DFT results

Crystal, System, Functional, "Distance from the H atom to its nearest neighbour, Sb (charge +1) [Å]", Displacement of the H atom from the lattice site (charge +1) [Å], "Distance from the H atom to its nearest neighbour, Sb (charge -1) [Å]", Displacement of the H atom from the lattice site (charge -1) [Å]
antimonselite (antimony selenide), "hydrogen replacing selenium, on the 4c site with 3 Sb neighbours at a mean 2.87 Å", DD-RSH-CAM, 1.75, 0.89, 1.75, 1.22